Computed values

HfTaRh2 in P-1, triclinic by MS0 (remark: doubtful: the cell and its end members may not have kept one structure) => mixing enthalpy with respect to P21/m TaRh and P21/m HfRh 34.13 meV/atom